Calculated properties

| Crystal | Case | Theory | Remark | Result |
|---|---|---|---|---|
| amorphous oxide with a metal composition of In:Ga:Zn = 4:2:3 | O atom (of a hydroxyl; neighbours In at 2.23 Å (which has 5 O), In at 2.26 Å (6 O), In at 2.31 Å (5 O); H at 0.995 Å; 1.0 Å from the defect) at interstitial H (charge +1; as a hydroxyl; nearest metals In at 2.6 Å, In at 2.6 Å, In at 2.7 Å, Ga at 2.8 Å and In at 3.0 Å), 1 eV broadening, energy scale calibrated to ZnO's measured peak | r²SCAN with a full core hole | not checked against measurements; a learned potential made the glass | X-ray absorption cross-section σ at O K-edge peak 1 of 3 0.89 Mb; O K-edge XAS peak cross-section (peak 2 of 3) 1.25 Mb; absolute height of the 3rd of 3 oxygen K-edge absorption peaks 0.36 Mb |
| amorphous InGaZnO4 of low density (5.53 g/cm³) | In atom (with a share of the trapped electrons; neighbours O at 2.09, 2.11, 2.23 and 2.39 Å; nearest metal In at 2.87 Å; 3.2 Å from the defect) at interstitial H (charge -1; as a hydroxyl; nearest metals Ga at 2.3 Å, Zn at 2.6 Å, In at 2.8 Å, In at 2.8 Å and Zn at 2.9 Å) | r²SCAN | not checked against measurements; a learned potential made the glass; it may ionize in a larger cell; metals trap two of the electrons, and in HSE06 such forms are almost never as stable as charge +1; includes a lasting rearrangement of the glass; without the cell's charged background, about 0.2 eV higher per unit of positive charge; with the core hole its sign may differ | ΔEB(In 1s, initial state) with respect to the pristine-film In average 0.08 eV; initial-state ΔBE(In 1s) vs. the same atom without the defect 0.03 eV |